## diamond NV⁻ (back-site Si)
VASP (PBE) results
D value: 2692 MHz
A$_{iso}$(¹³C, C1): 103 MHz
carbon-13 dipolar hyperfine constant b at the C1 site: 23.9 MHz